{"compound": "Mg2GeS4", "space_group": "Pnma", "system": "Ti on Ge's site", "method": "the study of a defect (r²SCAN, against HSE06's band edges)", "defect formation energy E_f (EF at midgap, most favorable chemical potentials) [eV]": 0.49, "defect formation energy E_f (most stable site, EF at mid-gap, growth conditions favoring the defect) [eV]": 0.49}
{"compound": "monoclinic Y2MoO6", "system": "H interstitial", "method": "the study of a defect (r²SCAN, against HSE06's band edges, with one trapped carrier's self-interaction removed)", "defect formation energy E_f (EF at midgap, most favorable chemical potentials) [eV]": 0.09}
{"compound": "monoclinic aluminum niobate", "space_group": "C2/m", "system": "Mn replacing Al", "method": "the study of a defect (r²SCAN, against HSE06's band edges)", "defect formation energy E_f (EF at midgap, most favorable chemical potentials) [eV]": -0.14}
{"compound": "ilmenite-type zinc metagermanate", "system": "Ca interstitial", "method": "the study of a defect (r²SCAN, against HSE06's band edges, with one trapped carrier's self-interaction removed)", "defect formation energy E_f (EF at midgap, most favorable chemical potentials) [eV]": 2.86, "energy to form the interstitial from its elemental reservoir at a mid-gap Fermi level [eV]": -1.79}
{"compound": "Ag2Ga2Te3S", "space_group": "C2", "system": "Si replacing S", "method": "the study of a defect (r²SCAN+rVV10, against HSE06's band edges)", "defect formation energy E_f (EF at midgap, most favorable chemical potentials) [eV]": 2.27, "defect formation energy E_f (most stable site, EF at mid-gap, growth conditions favoring the defect) [eV]": 2.27}
{"compound": "Cu2ZnGeTeS3", "space_group": "Cm", "system": "Nb replacing Cu", "method": "the study of a defect (r²SCAN, against HSE06's band edges)", "defect formation energy E_f (EF at midgap, most favorable chemical potentials) [eV]": 3.45}
{"compound": "Ga2Al4O8(O2)", "space_group": "Pnnm", "system": "Hg replacing Al", "method": "the study of a defect (r²SCAN, against HSE06's band edges, with one trapped carrier's self-interaction removed)", "defect formation energy E_f (EF at midgap, most favorable chemical potentials) [eV]": 1.65}
{"compound": "willemite (zinc silicate)", "system": "Cr replacing Si", "method": "the study of a defect (r²SCAN, against HSE06's band edges)", "defect formation energy E_f (EF at midgap, most favorable chemical potentials) [eV]": 0.97}
{"compound": "MgF2", "space_group": "Pbcn", "system": "interstitial Ga", "method": "the study of a defect (r²SCAN, against HSE06's band edges)", "defect formation energy E_f (EF at midgap, most favorable chemical potentials) [eV]": 3.04, "energy to form the interstitial from its elemental reservoir at a mid-gap Fermi level [eV]": 3.04}
{"compound": "Al2CTe", "space_group": "I-42d", "system": "interstitial Mg", "method": "the study of a defect (r²SCAN, against HSE06's band edges)", "defect formation energy E_f (EF at midgap, most favorable chemical potentials) [eV]": 2.19, "energy to form the interstitial from its elemental reservoir at a mid-gap Fermi level [eV]": 0.91}
{"compound": "InAlN2", "space_group": "Pna21", "system": "interstitial Fe", "method": "the study of a defect (r²SCAN, against HSE06's band edges)", "defect formation energy E_f (EF at midgap, most favorable chemical potentials) [eV]": 2.95, "energy to form the interstitial from its elemental reservoir at a mid-gap Fermi level [eV]": 2.85}
{"compound": "Mg2Si2As3P", "space_group": "C2", "system": "Cu replacing Mg", "method": "the study of a defect (r²SCAN, against HSE06's band edges, with one trapped carrier's self-interaction removed)", "defect formation energy E_f (EF at midgap, most favorable chemical potentials) [eV]": 0.76, "defect formation energy E_f (most stable site, EF at mid-gap, growth conditions favoring the defect) [eV]": 0.76}
{"compound": "titanium disulfide (TiS2)", "space_group": "R-3m", "system": "O interstitial", "method": "the study of a defect (r²SCAN+rVV10, against HSE06's band edges)", "defect formation energy E_f (EF at midgap, most favorable chemical potentials) [eV]": 1.53, "energy to form the interstitial from its elemental reservoir at a mid-gap Fermi level [eV]": -1.48}
{"compound": "HfTiO4", "space_group": "P21212", "system": "interstitial H", "method": "the study of a defect (r²SCAN, against HSE06's band edges, with one trapped carrier's self-interaction removed)", "defect formation energy E_f (EF at midgap, most favorable chemical potentials) [eV]": -0.21}
{"compound": "mercury zinc sulfide (Hg3ZnS4)", "space_group": "P-43m", "system": "S self-interstitial", "method": "the study of a defect (r²SCAN+rVV10, against HSE06's band edges)", "defect formation energy E_f (EF at midgap, most favorable chemical potentials) [eV]": 1.36, "energy to form the interstitial from its elemental reservoir at a mid-gap Fermi level [eV]": 1.36}
{"compound": "bismuth selenide (Bi2Se3)", "space_group": "C2/m", "system": "Ga interstitial", "method": "the study of a defect (r²SCAN+rVV10, against HSE06's band edges)", "defect formation energy E_f (EF at midgap, most favorable chemical potentials) [eV]": 0.56, "energy to form the interstitial from its elemental reservoir at a mid-gap Fermi level [eV]": -0.74}
{"compound": "YWN3", "space_group": "C2/c", "system": "Sr on Y's site", "method": "the study of a defect (r²SCAN, against HSE06's band edges)", "defect formation energy E_f (EF at midgap, most favorable chemical potentials) [eV]": 0.88}
{"compound": "zinc-blende magnesium selenide", "system": "Al replacing Mg", "method": "the study of a defect (r²SCAN+rVV10, against HSE06's band edges, with one trapped carrier's self-interaction removed)", "defect formation energy E_f (EF at midgap, most favorable chemical potentials) [eV]": -0.34}
{"compound": "beta-GeS2", "space_group": "P21/c", "system": "P on S's site", "method": "the study of a defect (r²SCAN+rVV10, against HSE06's band edges, with one trapped carrier's self-interaction removed)", "defect formation energy E_f (EF at midgap, most favorable chemical potentials) [eV]": 1.15}
{"compound": "Zn4Se3S", "space_group": "R3m", "system": "Al interstitial", "method": "the study of a defect (r²SCAN, against HSE06's band edges)", "defect formation energy E_f (EF at midgap, most favorable chemical potentials) [eV]": 2.64, "energy to form the interstitial from its elemental reservoir at a mid-gap Fermi level [eV]": 2.35}
{"compound": "3C-SiC", "space_group": "F-43m", "system": "interstitial Cu", "method": "the study of a defect (r²SCAN, against HSE06's band edges)", "defect formation energy E_f (EF at midgap, most favorable chemical potentials) [eV]": 4.26, "formation energy of interstitial Cu at mid-gap, referenced to elemental Cu [eV]": 4.26}
{"compound": "wurtz-stannite Cu2MgSiS4", "system": "Hg interstitial", "method": "the study of a defect (r²SCAN, against HSE06's band edges)", "defect formation energy E_f (EF at midgap, most favorable chemical potentials) [eV]": 3.19, "energy to form the interstitial from its elemental reservoir at a mid-gap Fermi level [eV]": 3.19}
{"compound": "W2NCl9", "space_group": "P2_1/c", "system": "Co interstitial", "method": "the study of a defect (r²SCAN+rVV10, against HSE06's band edges)", "defect formation energy E_f (EF at midgap, most favorable chemical potentials) [eV]": -0.22, "energy to form the interstitial from its elemental reservoir at a mid-gap Fermi level [eV]": -1.55}
{"compound": "pyrochlore cadmium pyrotantalate", "system": "Mg interstitial", "method": "the study of a defect (r²SCAN, against HSE06's band edges)", "defect formation energy E_f (EF at midgap, most favorable chemical potentials) [eV]": -0.61, "energy to form the interstitial from its elemental reservoir at a mid-gap Fermi level [eV]": -3.99}